{"formula": "film of LaS (100) on Zn2SnO4 (010) [spinel (110)]", "xc": "r2SCAN+rVV10 with HSE06 band edges", "remark": "this method failed a lab check: a barrier's change between two metals on one substrate", "electron barrier [eV]": -0.24, "hole barrier [eV]": 3.05}
{"formula": "AgScSe2 (0001) with an AlAs (111)A overlayer", "xc": "r2SCAN+rVV10", "work of separation [J/m²]": 1.24, "shortest distance across [Å]": 2.41, "interface dipole [eV]": 0.57}
{"formula": "R-3 TiNb3O6(11-20) on C2/c BiO2(001)", "xc": "r2SCAN+rVV10 with HSE06 band edges", "valence offset (film less substrate) [eV]": 1.57, "conduction offset (film less substrate) [eV]": 0.61}
{"formula": "In0.125Al0.6875Ga0.1875N/InxAl1−xN (x = 0.25) heterojunction, coherently strained to (0001)-oriented GaN", "xc": "HSE06+SOC", "calculated second layer's gap [eV]": 3.569}